Calculated properties

formula	space group	system	theory	remark	result
chalcopyrite ZnSiAs2	-	gap: HSE06, wavelength: 589, thickness: 500	r²SCAN with independent particles and HSE06's gap, where absorption reaches 1 per μm	0.58 eV above the gap	threshold energy hν for an absorption coefficient of 1 per micron 2.31 eV
Ag2HgGeTe2S2	C2	-	r²SCAN	-	mean atomic volume 27.1 Å3/atom